Relaxed structures from a DFT study of these cases:
- a layer of atomic O on the N-terminated ε-TaN(10-11) surface; 9.5 O atoms/nm²
- subsurface interstitial O under the N-terminated ε-TaN(10-11) surface
- inward diffusion of O at the N-terminated ε-TaN(10-11) surface
- outward diffusion of O at the N-terminated ε-TaN(10-11) surface
- the transition state for diffusion of O into the N-terminated ε-TaN(10-11) surface

They can include metastable forms, forms that only their symmetry keeps from distorting, and reference structures, such as a clean host or a free molecule. Many lattices were held, and may come from another functional. Learned potentials proposed many of the starting structures, and made any amorphous part.

A slab (45 N, 8 O and 45 Ta atoms), relaxed in rev-vdW-DF2 with the first 33 atoms held:
98
Lattice="9.488 0 0 -3.4012 8.8574 0 0 0 25.2" pbc="T T F"
N 0.359 2.33 5.5
N 5.551 5.282 5.5
N 1.255 8.235 5.5
Ta 6.535 0.306 6.053
Ta 2.239 3.258 6.053
Ta -2.057 6.211 6.053
Ta 0.359 0.523 6.462
N 7.238 2.316 6.462
Ta 5.551 3.475 6.462
N 2.942 5.268 6.462
Ta 1.254 6.428 6.462
N -1.355 8.221 6.462
Ta 3.671 0.74 6.87
Ta -0.625 3.692 6.87
Ta 4.566 6.645 6.87
N 3.864 2.828 7.423
N -0.433 5.78 7.423
N 4.759 8.732 7.423
N 5.551 0.68 7.949
N 1.254 3.633 7.949
N 6.446 6.585 7.949
Ta 7.431 1.608 8.502
Ta 3.134 4.561 8.502
Ta -1.162 7.513 8.502
N 2.942 0.666 8.91
Ta 1.254 1.825 8.91
N -1.355 3.619 8.91
Ta 6.446 4.778 8.91
N 3.837 6.571 8.91
Ta 2.15 7.73 8.91
Ta 4.566 2.043 9.318
Ta 0.27 4.995 9.318
Ta 5.462 7.948 9.318
N -0.43 1.178 9.876
N 4.765 4.138 9.874
N 0.469 7.082 9.88
N 6.447 1.984 10.404
N 2.154 4.926 10.413
N -2.147 7.893 10.395
Ta 8.331 2.91 10.956
Ta 4.029 5.869 10.962
Ta -0.264 8.822 10.956
Ta -2.133 6.087 11.345
Ta 6.44 0.174 11.359
N 3.845 1.986 11.355
Ta 2.152 3.131 11.387
N -0.453 4.914 11.361
N 4.726 7.88 11.359
Ta 0.27 0.393 11.774
Ta 5.482 3.37 11.774
Ta 1.169 6.287 11.782
N 0.47 2.466 12.348
N 5.669 5.449 12.311
N 1.359 8.378 12.327
N 2.168 0.341 12.844
N 7.357 3.263 12.847
N 3.048 6.18 12.888
Ta 4.047 1.314 13.405
Ta -0.26 4.19 13.438
Ta 4.914 7.171 13.414
Ta -1.262 7.352 13.73
N 8.99 0.321 13.809
Ta 7.283 1.438 13.765
N 4.787 3.344 13.811
N 0.403 6.209 13.797
Ta 3.01 4.379 13.851
Ta 6.445 4.706 14.211
Ta 2.069 7.591 14.222
Ta 1.136 1.683 14.281
N 5.599 0.802 14.723
N 6.512 6.753 14.672
N 1.294 3.748 14.824
N 3.127 1.871 15.223
N -1.219 4.533 15.367
O -1.585 8.647 15.39
N 3.967 7.477 15.489
Ta 4.993 2.615 15.838
Ta 0.591 5.514 15.959
N 0.969 7.591 15.977
Ta 5.856 8.315 15.964
N 5.604 4.629 16.096
N 0.152 1.598 16.226
Ta 8.018 2.713 16.421
Ta 2.08 2.76 16.724
N 6.476 1.619 17.037
Ta 3.798 5.416 17.04
Ta 2.486 8.542 17.004
Ta -0.65 8.278 17.202
N 1.906 4.766 17.254
O 3.936 3.287 17.441
Ta 6.841 5.473 17.431
O -0.633 6.262 17.439
N -2.727 7.589 17.481
O 2.168 1.166 17.835
O 7.836 3.906 17.984
O 3.328 7.134 17.955
O 0.985 8.698 18.217
O 5.281 5.429 18.466

A slab (45 N, 8 O and 45 Ta atoms), relaxed in rev-vdW-DF2 with the first 33 atoms held:
98
Lattice="9.488 0 0 -3.4012 8.8574 0 0 0 25.2" pbc="T T F"
N 0.359 2.33 5.5
N 5.551 5.282 5.5
N 1.255 8.235 5.5
Ta 6.535 0.306 6.053
Ta 2.239 3.258 6.053
Ta -2.057 6.211 6.053
Ta 0.359 0.523 6.462
N 7.238 2.316 6.462
Ta 5.551 3.475 6.462
N 2.942 5.268 6.462
Ta 1.254 6.428 6.462
N -1.355 8.221 6.462
Ta 3.671 0.74 6.87
Ta -0.625 3.692 6.87
Ta 4.566 6.645 6.87
N 3.864 2.828 7.423
N -0.433 5.78 7.423
N 4.759 8.732 7.423
N 5.551 0.68 7.949
N 1.254 3.633 7.949
N 6.446 6.585 7.949
Ta 7.431 1.608 8.502
Ta 3.134 4.561 8.502
Ta -1.162 7.513 8.502
N 2.942 0.666 8.91
Ta 1.254 1.825 8.91
N -1.355 3.619 8.91
Ta 6.446 4.778 8.91
N 3.837 6.571 8.91
Ta 2.15 7.73 8.91
Ta 4.566 2.043 9.318
Ta 0.27 4.995 9.318
Ta 5.462 7.948 9.318
N -0.43 1.184 9.871
N 4.768 4.131 9.88
N 0.464 7.084 9.875
N 6.443 1.977 10.415
N 2.158 4.93 10.401
N -2.141 7.88 10.397
Ta 8.317 2.913 10.964
Ta 4.038 5.867 10.959
Ta -0.267 8.824 10.959
N 4.725 7.895 11.341
Ta 6.419 0.167 11.375
N 3.836 1.983 11.361
Ta 2.154 3.137 11.376
N -0.452 4.906 11.363
Ta -2.135 6.078 11.354
Ta 0.3 0.408 11.75
Ta 5.467 3.355 11.802
Ta 1.174 6.285 11.758
N 0.467 2.479 12.319
N 5.677 5.44 12.319
N 1.326 8.386 12.341
N 2.167 0.307 12.877
N 7.34 3.237 12.89
N 3.075 6.223 12.853
Ta 4.026 1.33 13.42
Ta -0.266 4.174 13.432
Ta 4.94 7.236 13.379
N 9.039 0.375 13.718
N 0.476 6.104 13.725
Ta 7.259 1.386 13.816
N 4.707 3.347 13.843
Ta -1.206 7.36 13.827
Ta 2.982 4.413 13.879
Ta 1.138 1.698 14.243
Ta 6.399 4.72 14.242
Ta 2.018 7.576 14.238
N 6.545 6.798 14.631
N 5.515 0.786 14.81
N 1.282 3.71 14.838
N 3.984 7.823 15.127
N 3.052 1.651 15.303
N -1.239 4.548 15.375
O 2.511 5.852 15.442
N 0.115 7.541 15.509
Ta 4.923 2.597 15.892
Ta 5.863 8.487 15.86
Ta 0.531 5.45 16.042
N 5.408 4.742 16.076
N 0.28 1.589 16.234
Ta 8.04 2.667 16.406
Ta 2.951 8.72 16.684
Ta 2.068 2.591 16.822
N 6.412 1.842 17.087
Ta 3.673 5.205 17.23
Ta -0.587 8.181 17.248
N -2.655 7.549 17.259
N 1.737 4.509 17.411
Ta 6.788 5.498 17.402
O 3.93 3.127 17.582
O -0.5 6.212 17.638
O 3.42 7.05 17.676
O 1.237 8.573 17.677
O 7.838 3.939 17.901
O 2.228 1.048 17.983
O 5.295 5.378 18.515

A slab (45 N, 8 O and 45 Ta atoms), relaxed in rev-vdW-DF2 with the first 33 atoms held:
98
Lattice="9.488 0 0 -3.4012 8.8574 0 0 0 25.2" pbc="T T F"
N 0.359 2.33 5.5
N 5.551 5.282 5.5
N 1.255 8.235 5.5
Ta 6.535 0.306 6.053
Ta 2.239 3.258 6.053
Ta -2.057 6.211 6.053
Ta 0.359 0.523 6.462
N 7.238 2.316 6.462
Ta 5.551 3.475 6.462
N 2.942 5.268 6.462
Ta 1.254 6.428 6.462
N -1.355 8.221 6.462
Ta 3.671 0.74 6.87
Ta -0.625 3.692 6.87
Ta 4.566 6.645 6.87
N 3.864 2.828 7.423
N -0.433 5.78 7.423
N 4.759 8.732 7.423
N 5.551 0.68 7.949
N 1.254 3.633 7.949
N 6.446 6.585 7.949
Ta 7.431 1.608 8.502
Ta 3.134 4.561 8.502
Ta -1.162 7.513 8.502
N 2.942 0.666 8.91
Ta 1.254 1.825 8.91
N -1.355 3.619 8.91
Ta 6.446 4.778 8.91
N 3.837 6.571 8.91
Ta 2.15 7.73 8.91
Ta 4.566 2.043 9.318
Ta 0.27 4.995 9.318
Ta 5.462 7.948 9.318
N -0.432 1.183 9.873
N 4.765 4.131 9.876
N 0.469 7.082 9.881
N 6.446 1.982 10.408
N 2.15 4.939 10.405
N -2.141 7.881 10.403
Ta 4.038 5.868 10.949
Ta 8.324 2.916 10.965
Ta -0.266 8.815 10.951
Ta 6.445 0.172 11.359
N 3.824 1.975 11.352
Ta 2.142 3.135 11.359
N -0.447 4.921 11.388
Ta -2.129 6.088 11.386
N 4.74 7.88 11.351
Ta 0.288 0.404 11.752
Ta 5.461 3.346 11.775
Ta 1.172 6.302 11.795
N 0.469 2.484 12.333
N 5.664 5.433 12.316
N 1.356 8.383 12.325
N 3.076 6.246 12.823
N 2.139 0.288 12.869
N 7.352 3.244 12.865
Ta 3.974 1.273 13.392
Ta 4.933 7.198 13.404
Ta -0.247 4.209 13.464
N 9.047 0.328 13.711
Ta 7.281 1.377 13.775
N 4.676 3.299 13.826
Ta 3.007 4.449 13.811
Ta -1.278 7.36 13.835
N 0.445 6.235 13.856
Ta 1.14 1.693 14.249
Ta 6.393 4.652 14.169
Ta 2.138 7.648 14.249
N 5.52 0.851 14.647
N 6.489 6.699 14.83
N 1.333 3.725 14.866
N 3.974 8.137 15.34
N 3.062 1.537 15.423
N -1.255 4.597 15.359
N 2.876 5.764 15.439
Ta 4.991 2.499 15.848
Ta 5.884 8.508 15.805
O 5.475 4.538 15.995
Ta 0.709 5.533 16.009
N 1.116 7.618 16.036
N 0.162 1.665 16.24
Ta 8.001 2.79 16.433
Ta 1.963 2.68 16.831
N 6.466 1.666 17.024
Ta 6.977 5.768 16.999
Ta -0.591 8.424 17.047
Ta 2.498 8.552 17.142
Ta 3.641 5.319 17.205
N -2.533 7.805 17.287
O 3.903 3.25 17.387
O -0.54 6.385 17.412
N 1.743 4.588 17.5
O 7.745 4.103 17.817
O 2.146 1.194 17.981
O 3.274 7.068 18.025
O 5.44 5.662 18.101
O 0.999 8.819 18.26

A slab (45 N, 8 O and 45 Ta atoms), relaxed in rev-vdW-DF2 with the first 33 atoms held:
98
Lattice="9.488 0 0 -3.4012 8.8574 0 0 0 25.2" pbc="T T F"
N 0.359 2.33 5.5
N 5.551 5.282 5.5
N 1.255 8.235 5.5
Ta 6.535 0.306 6.053
Ta 2.239 3.258 6.053
Ta -2.057 6.211 6.053
Ta 0.359 0.523 6.462
N 7.238 2.316 6.462
Ta 5.551 3.475 6.462
N 2.942 5.268 6.462
Ta 1.254 6.428 6.462
N -1.355 8.221 6.462
Ta 3.671 0.74 6.87
Ta -0.625 3.692 6.87
Ta 4.566 6.645 6.87
N 3.864 2.828 7.423
N -0.433 5.78 7.423
N 4.759 8.732 7.423
N 5.551 0.68 7.949
N 1.254 3.633 7.949
N 6.446 6.585 7.949
Ta 7.431 1.608 8.502
Ta 3.134 4.561 8.502
Ta -1.162 7.513 8.502
N 2.942 0.666 8.91
Ta 1.254 1.825 8.91
N -1.355 3.619 8.91
Ta 6.446 4.778 8.91
N 3.837 6.571 8.91
Ta 2.15 7.73 8.91
Ta 4.566 2.043 9.318
Ta 0.27 4.995 9.318
Ta 5.462 7.948 9.318
N -0.432 1.179 9.877
N 4.764 4.135 9.879
N 0.469 7.083 9.881
N 6.448 1.989 10.399
N 2.157 4.932 10.402
N -2.144 7.892 10.404
Ta 8.32 2.923 10.953
Ta 4.036 5.869 10.961
Ta -0.269 8.82 10.961
N 3.867 1.965 11.325
Ta 6.442 0.184 11.354
Ta 2.142 3.13 11.352
N -0.443 4.922 11.37
Ta -2.133 6.087 11.368
N 4.727 7.886 11.36
Ta 0.271 0.396 11.775
Ta 5.467 3.35 11.795
Ta 1.185 6.283 11.784
N 0.408 2.474 12.309
N 5.663 5.441 12.318
N 1.365 8.364 12.322
N 7.356 3.293 12.842
N 2.134 0.252 12.874
N 3.069 6.205 12.877
O 2.595 2.589 13.312
Ta 4.076 1.214 13.437
Ta 4.924 7.167 13.424
Ta -0.237 4.196 13.459
Ta -1.273 7.322 13.748
N 8.958 0.323 13.789
Ta 7.293 1.47 13.759
N 0.441 6.221 13.805
N 4.817 3.315 13.874
Ta 3.055 4.47 13.943
Ta 6.445 4.708 14.213
Ta 2.12 7.6 14.208
Ta 1.044 1.671 14.311
N 6.538 6.784 14.727
N 5.651 0.802 14.755
N 1.299 3.785 14.915
N -1.212 4.624 15.358
N 3.087 1.353 15.499
N 4.001 7.433 15.483
Ta 5.028 2.614 15.862
Ta 5.867 8.416 15.914
Ta 0.666 5.588 15.97
N 1.111 7.613 15.98
N 5.67 4.581 16.093
N 0.212 1.63 16.253
Ta 8.069 2.773 16.416
Ta 2.166 2.858 16.738
N 6.582 1.657 17.037
Ta 3.904 5.466 16.979
Ta 2.585 8.561 17.004
Ta -0.526 8.589 17.082
Ta 7.025 5.647 17.216
N 1.999 4.843 17.256
N -2.479 7.818 17.304
O -0.515 6.442 17.364
O 4.015 3.325 17.485
O -1.535 4.061 17.898
O 2.228 1.329 17.959
O 3.422 7.175 17.964
O 1.08 8.824 18.192
O 5.488 5.668 18.293

A slab (45 N, 8 O and 45 Ta atoms), relaxed in rev-vdW-DF2 with the first 33 atoms held:
98
Lattice="9.488 0 0 -3.4012 8.8574 0 0 0 25.2" pbc="T T F"
N 0.359 2.33 5.5
N 5.551 5.282 5.5
N 1.255 8.235 5.5
Ta 6.535 0.306 6.053
Ta 2.239 3.258 6.053
Ta -2.057 6.211 6.053
Ta 0.359 0.523 6.462
N 7.238 2.316 6.462
Ta 5.551 3.475 6.462
N 2.942 5.268 6.462
Ta 1.254 6.428 6.462
N -1.355 8.221 6.462
Ta 3.671 0.74 6.87
Ta -0.625 3.692 6.87
Ta 4.566 6.645 6.87
N 3.864 2.828 7.423
N -0.433 5.78 7.423
N 4.759 8.732 7.423
N 5.551 0.68 7.949
N 1.254 3.633 7.949
N 6.446 6.585 7.949
Ta 7.431 1.608 8.502
Ta 3.134 4.561 8.502
Ta -1.162 7.513 8.502
N 2.942 0.666 8.91
Ta 1.254 1.825 8.91
N -1.355 3.619 8.91
Ta 6.446 4.778 8.91
N 3.837 6.571 8.91
Ta 2.15 7.73 8.91
Ta 4.566 2.043 9.318
Ta 0.27 4.995 9.318
Ta 5.462 7.948 9.318
N -0.435 1.183 9.872
N 4.767 4.133 9.884
N 0.465 7.085 9.881
N 6.446 1.989 10.411
N 2.175 4.932 10.369
N -2.144 7.896 10.392
Ta 8.326 2.923 10.967
Ta 4.028 5.874 10.969
Ta -0.265 8.828 10.953
Ta 2.168 3.091 11.346
N 4.728 7.886 11.347
Ta 6.439 0.181 11.361
N 3.853 1.97 11.36
N -0.493 4.94 11.373
Ta -2.159 6.098 11.359
Ta 0.275 0.399 11.758
Ta 5.466 3.36 11.802
Ta 1.162 6.326 11.787
N 0.456 2.424 12.33
N 5.662 5.438 12.333
N 1.348 8.393 12.332
O 1.548 4.513 12.674
N 2.152 0.333 12.86
N 7.349 3.267 12.879
N 3.108 6.259 12.903
Ta 4.015 1.289 13.426
Ta 4.932 7.204 13.407
Ta -0.29 4.175 13.515
N 9.016 0.338 13.75
Ta -1.298 7.377 13.745
Ta 7.293 1.422 13.775
N 4.761 3.293 13.89
N 0.375 6.27 13.853
Ta 3.102 4.46 14.005
Ta 6.413 4.697 14.249
Ta 2.109 7.62 14.221
Ta 1.127 1.675 14.273
N 5.587 0.819 14.7
N 6.524 6.767 14.67
N 1.361 3.704 14.945
N 3.102 1.438 15.421
N -1.21 4.578 15.413
N 4.003 7.743 15.355
Ta 5.023 2.512 15.873
Ta 5.909 8.386 15.865
Ta 0.722 5.5 16.007
N 1.152 7.559 16.014
N 0.252 1.579 16.244
N 5.656 4.574 16.167
Ta 8.096 2.705 16.433
Ta 2.13 2.716 16.776
N 6.604 1.563 17.023
Ta -0.502 8.397 17.112
Ta 2.626 8.453 17.067
N 1.968 4.673 17.349
Ta 3.956 5.121 17.26
Ta 7.039 5.523 17.348
N -2.504 7.642 17.277
O -0.464 6.336 17.443
O 4.028 3.109 17.607
O 2.225 1.134 17.944
O 3.497 6.988 17.882
O -1.474 3.925 17.955
O 1.118 8.678 18.245
O 5.568 5.435 18.514

A slab (45 N, 8 O and 45 Ta atoms), relaxed in rev-vdW-DF2 with the first 33 atoms held:
98
Lattice="9.488 0 0 -3.4012 8.8574 0 0 0 25.2" pbc="T T F"
N 0.359 2.33 5.5
N 5.551 5.282 5.5
N 1.255 8.235 5.5
Ta 6.535 0.306 6.053
Ta 2.239 3.258 6.053
Ta -2.057 6.211 6.053
Ta 0.359 0.523 6.462
N 7.238 2.316 6.462
Ta 5.551 3.475 6.462
N 2.942 5.268 6.462
Ta 1.254 6.428 6.462
N -1.355 8.221 6.462
Ta 3.671 0.74 6.87
Ta -0.625 3.692 6.87
Ta 4.566 6.645 6.87
N 3.864 2.828 7.423
N -0.433 5.78 7.423
N 4.759 8.732 7.423
N 5.551 0.68 7.949
N 1.254 3.633 7.949
N 6.446 6.585 7.949
Ta 7.431 1.608 8.502
Ta 3.134 4.561 8.502
Ta -1.162 7.513 8.502
N 2.942 0.666 8.91
Ta 1.254 1.825 8.91
N -1.355 3.619 8.91
Ta 6.446 4.778 8.91
N 3.837 6.571 8.91
Ta 2.15 7.73 8.91
Ta 4.566 2.043 9.318
Ta 0.27 4.995 9.318
Ta 5.462 7.948 9.318
N -0.432 1.184 9.875
N 4.764 4.13 9.88
N 0.467 7.084 9.882
N 6.446 1.984 10.412
N 2.156 4.93 10.41
N -2.143 7.899 10.388
Ta 8.323 2.914 10.972
Ta 4.024 5.865 10.96
Ta -0.267 8.82 10.955
N -0.419 4.906 11.317
Ta -2.151 6.086 11.309
N 4.729 7.88 11.348
Ta 6.433 0.17 11.36
N 3.836 1.985 11.362
Ta 2.157 3.144 11.392
Ta 0.283 0.396 11.761
Ta 5.473 3.353 11.796
Ta 1.176 6.285 11.804
N 0.472 2.473 12.345
N 5.614 5.435 12.297
N 1.345 8.38 12.331
N 2.152 0.324 12.869
N 7.349 3.196 12.895
N 3.055 6.211 12.88
O -1.66 5.562 13.22
Ta 4.007 1.291 13.407
Ta 4.919 7.178 13.406
Ta -0.196 4.163 13.475
N 9.023 0.318 13.74
Ta 7.286 1.376 13.779
N 4.726 3.291 13.869
Ta 3.036 4.42 13.887
N 0.506 6.243 13.867
Ta -1.238 7.423 13.878
Ta 2.124 7.621 14.232
Ta 1.135 1.661 14.26
Ta 6.36 4.656 14.289
N 5.559 0.814 14.672
N 6.481 6.792 14.713
N 1.365 3.708 14.86
N 3.097 1.477 15.368
N -1.199 4.492 15.449
N 3.989 7.787 15.36
Ta 5.007 2.474 15.87
Ta 5.885 8.356 15.882
Ta 0.699 5.462 16.001
N 1.16 7.525 16.042
N 0.242 1.577 16.24
N 5.605 4.562 16.19
Ta 8.073 2.664 16.48
Ta 2.111 2.624 16.774
N 6.561 1.512 17.019
Ta -0.544 8.247 17.138
Ta 2.586 8.398 17.146
N 1.936 4.589 17.329
Ta 3.933 5.037 17.329
N -2.558 7.561 17.316
Ta 7.004 5.469 17.402
O -0.478 6.248 17.506
O 4.006 3.027 17.618
O 2.214 1.044 17.913
O 3.497 6.91 17.888
O 7.965 3.862 18.01
O 1.1 8.587 18.31
O 5.535 5.337 18.573

A slab (45 N, 8 O and 45 Ta atoms), relaxed in rev-vdW-DF2 with the first 33 atoms held:
98
Lattice="9.488 0 0 -3.4012 8.8574 0 0 0 25.2" pbc="T T F"
N 0.359 2.33 5.5
N 5.551 5.282 5.5
N 1.255 8.235 5.5
Ta 6.535 0.306 6.053
Ta 2.239 3.258 6.053
Ta -2.057 6.211 6.053
Ta 0.359 0.523 6.462
N 7.238 2.316 6.462
Ta 5.551 3.475 6.462
N 2.942 5.268 6.462
Ta 1.254 6.428 6.462
N -1.355 8.221 6.462
Ta 3.671 0.74 6.87
Ta -0.625 3.692 6.87
Ta 4.566 6.645 6.87
N 3.864 2.828 7.423
N -0.433 5.78 7.423
N 4.759 8.732 7.423
N 5.551 0.68 7.949
N 1.254 3.633 7.949
N 6.446 6.585 7.949
Ta 7.431 1.608 8.502
Ta 3.134 4.561 8.502
Ta -1.162 7.513 8.502
N 2.942 0.666 8.91
Ta 1.254 1.825 8.91
N -1.355 3.619 8.91
Ta 6.446 4.778 8.91
N 3.837 6.571 8.91
Ta 2.15 7.73 8.91
Ta 4.566 2.043 9.318
Ta 0.27 4.995 9.318
Ta 5.462 7.948 9.318
N -0.43 1.187 9.882
N 4.764 4.136 9.882
N 0.463 7.079 9.875
N 6.469 1.988 10.362
N 2.153 4.936 10.401
N -2.143 7.891 10.396
Ta -0.265 8.829 10.948
Ta 8.318 2.926 10.982
Ta 4.036 5.874 10.959
Ta 6.453 0.132 11.325
N 3.792 2.004 11.357
Ta 2.133 3.152 11.386
N -0.461 4.918 11.382
Ta -2.139 6.091 11.366
N 4.748 7.87 11.353
Ta 0.288 0.409 11.765
Ta 5.466 3.402 11.79
Ta 1.157 6.278 11.775
N 1.334 8.318 12.311
N 0.463 2.49 12.359
N 5.67 5.441 12.353
O 5.797 1.577 12.623
N 2.149 0.339 12.845
N 7.404 3.29 12.927
N 3.05 6.219 12.858
Ta 4.932 7.202 13.42
Ta 3.974 1.254 13.474
Ta -0.26 4.21 13.489
Ta -1.25 7.368 13.723
N 9.073 0.32 13.775
Ta 2.995 4.428 13.821
N 0.404 6.201 13.801
Ta 7.371 1.391 13.877
N 4.696 3.356 13.923
Ta 2.042 7.575 14.211
Ta 1.153 1.685 14.276
Ta 6.418 4.692 14.289
N 6.56 6.752 14.633
N 1.344 3.74 14.807
N 5.579 0.726 14.858
N 4.027 7.73 15.299
N 3.11 1.63 15.358
N -1.18 4.557 15.515
Ta 5.097 2.471 15.886
Ta 6.014 8.31 15.885
N 1.063 7.482 16.026
Ta 0.818 5.356 16.064
N 5.58 4.644 16.206
N 0.376 1.492 16.31
Ta 8.193 2.613 16.464
Ta 2.203 2.415 16.921
Ta 2.752 8.454 16.873
N 6.675 1.515 17.068
N 2.068 4.435 17.319
N -2.382 7.438 17.251
Ta 7.14 5.395 17.399
Ta 4.116 4.995 17.53
Ta -0.22 8.022 17.469
O 4.14 2.917 17.625
O -0.313 6.056 17.725
O 3.61 6.842 17.686
O 8.027 3.764 18.027
O 2.409 0.887 18.058
O 1.411 8.398 18.4
O 5.678 5.254 18.68

A slab (45 N, 8 O and 45 Ta atoms), relaxed in rev-vdW-DF2 with the first 33 atoms held:
98
Lattice="9.488 0 0 -3.4012 8.8574 0 0 0 25.2" pbc="T T F"
N 0.359 2.33 5.5
N 5.551 5.282 5.5
N 1.255 8.235 5.5
Ta 6.535 0.306 6.053
Ta 2.239 3.258 6.053
Ta -2.057 6.211 6.053
Ta 0.359 0.523 6.462
N 7.238 2.316 6.462
Ta 5.551 3.475 6.462
N 2.942 5.268 6.462
Ta 1.254 6.428 6.462
N -1.355 8.221 6.462
Ta 3.671 0.74 6.87
Ta -0.625 3.692 6.87
Ta 4.566 6.645 6.87
N 3.864 2.828 7.423
N -0.433 5.78 7.423
N 4.759 8.732 7.423
N 5.551 0.68 7.949
N 1.254 3.633 7.949
N 6.446 6.585 7.949
Ta 7.431 1.608 8.502
Ta 3.134 4.561 8.502
Ta -1.162 7.513 8.502
N 2.942 0.666 8.91
Ta 1.254 1.825 8.91
N -1.355 3.619 8.91
Ta 6.446 4.778 8.91
N 3.837 6.571 8.91
Ta 2.15 7.73 8.91
Ta 4.566 2.043 9.318
Ta 0.27 4.995 9.318
Ta 5.462 7.948 9.318
N -0.436 1.188 9.862
N 4.771 4.134 9.881
N 0.469 7.076 9.884
N 6.443 1.979 10.421
N 2.153 4.93 10.411
N -2.138 7.886 10.382
Ta -0.263 8.822 10.942
Ta 8.315 2.916 10.981
Ta 4.035 5.866 10.959
N 4.729 7.894 11.345
Ta 6.416 0.167 11.375
N 3.833 1.99 11.352
Ta 2.142 3.138 11.381
N -0.451 4.909 11.389
Ta -2.125 6.092 11.371
Ta 0.309 0.414 11.692
Ta 5.473 3.36 11.802
Ta 1.17 6.283 11.796
N 0.461 2.475 12.343
N 5.678 5.446 12.327
N 1.322 8.377 12.331
N 2.143 0.323 12.836
N 7.339 3.228 12.913
N 3.083 6.224 12.857
Ta 4.001 1.307 13.395
Ta 4.93 7.212 13.366
Ta -0.265 4.181 13.483
O 9.045 0.363 13.621
Ta -1.23 7.371 13.744
Ta 7.232 1.336 13.814
N 4.72 3.339 13.838
N 0.426 6.176 13.812
Ta 3.004 4.433 13.936
Ta 6.417 4.709 14.239
Ta 1.156 1.674 14.257
Ta 2.09 7.576 14.282
N 6.542 6.813 14.61
N 5.498 0.805 14.725
N 1.289 3.685 14.891
N 4.077 8.143 15.229
N 3.063 1.635 15.25
N -1.236 4.527 15.431
N 2.653 5.874 15.466
Ta 4.939 2.564 15.833
Ta 6.005 8.326 15.919
N 0.765 7.674 15.956
N 5.505 4.655 16.111
Ta 0.693 5.386 16.106
N 0.218 1.514 16.229
Ta 8.042 2.649 16.435
Ta 2.099 2.521 16.801
Ta 2.532 8.508 16.931
N 6.52 1.542 17.02
Ta 3.695 5.141 17.162
N -2.572 7.456 17.342
O 3.982 3.047 17.547
N 1.794 4.426 17.471
Ta 6.833 5.385 17.46
Ta -0.421 8.062 17.464
O -0.489 6.078 17.648
O 3.489 7.047 17.716
O 2.25 0.954 17.928
O 7.819 3.786 17.993
O 1.209 8.479 18.415
O 5.321 5.333 18.525

A slab (45 N, 8 O and 45 Ta atoms), relaxed in rev-vdW-DF2 with the first 33 atoms held:
98
Lattice="9.488 0 0 -3.4012 8.8574 0 0 0 25.2" pbc="T T F"
N 0.359 2.33 5.5
N 5.551 5.282 5.5
N 1.255 8.235 5.5
Ta 6.535 0.306 6.053
Ta 2.239 3.258 6.053
Ta -2.057 6.211 6.053
Ta 0.359 0.523 6.462
N 7.238 2.316 6.462
Ta 5.551 3.475 6.462
N 2.942 5.268 6.462
Ta 1.254 6.428 6.462
N -1.355 8.221 6.462
Ta 3.671 0.74 6.87
Ta -0.625 3.692 6.87
Ta 4.566 6.645 6.87
N 3.864 2.828 7.423
N -0.433 5.78 7.423
N 4.759 8.732 7.423
N 5.551 0.68 7.949
N 1.254 3.633 7.949
N 6.446 6.585 7.949
Ta 7.431 1.608 8.502
Ta 3.134 4.561 8.502
Ta -1.162 7.513 8.502
N 2.942 0.666 8.91
Ta 1.254 1.825 8.91
N -1.355 3.619 8.91
Ta 6.446 4.778 8.91
N 3.837 6.571 8.91
Ta 2.15 7.73 8.91
Ta 4.566 2.043 9.318
Ta 0.27 4.995 9.318
Ta 5.462 7.948 9.318
N -0.424 1.178 9.88
N 4.761 4.127 9.872
N 0.464 7.091 9.867
N 6.455 1.978 10.405
N 2.15 4.932 10.402
N -2.141 7.885 10.412
Ta 4.027 5.86 10.944
Ta 8.343 2.913 10.961
Ta -0.265 8.825 10.969
Ta 2.158 3.128 11.347
Ta -2.148 6.08 11.348
Ta 6.452 0.18 11.373
N 3.838 1.97 11.37
N -0.463 4.933 11.356
N 4.737 7.876 11.351
Ta 0.291 0.391 11.796
Ta 5.474 3.334 11.769
Ta 1.157 6.313 11.767
N 0.485 2.496 12.33
N 5.649 5.421 12.296
N 1.363 8.398 12.315
N 7.365 3.251 12.845
N 3.038 6.222 12.83
N 2.16 0.296 12.916
Ta 4.036 1.273 13.441
Ta -0.249 4.257 13.425
Ta 4.916 7.152 13.383
Ta 7.363 1.449 13.824
N 4.745 3.262 13.802
Ta 3.057 4.437 13.827
N 0.409 6.276 13.768
N 9.066 0.291 13.853
Ta -1.282 7.359 13.904
Ta 1.168 1.761 14.239
Ta 6.382 4.629 14.176
Ta 2.061 7.588 14.203
N 1.342 3.809 14.686
N 6.432 6.643 14.678
N 5.654 0.815 14.79
N 3.049 1.624 15.339
N 3.952 7.524 15.306
N -1.151 4.565 15.364
Ta 4.932 2.603 15.893
N -1.485 7.798 15.979
Ta 5.875 8.337 15.974
N 0.399 1.402 16.137
N 5.674 4.474 16.097
N 1.298 7.497 16.056
Ta 4.084 5.71 16.221
Ta 1.027 5.149 16.273
Ta 8.301 2.721 16.418
Ta 6.307 0.063 16.823
Ta 7.317 5.582 16.84
N 6.503 2.012 16.99
Ta 2.143 2.131 17.127
O 5.758 6.685 17.296
N 0.812 3.583 17.363
O 2.637 5.586 17.392
Ta -0.017 7.984 17.395
O 3.824 2.976 17.507
O 4.671 8.803 17.528
O -0.325 6.136 17.784
O 7.645 4.087 17.878
O 2.274 0.585 18.214
O 1.597 8.823 18.231
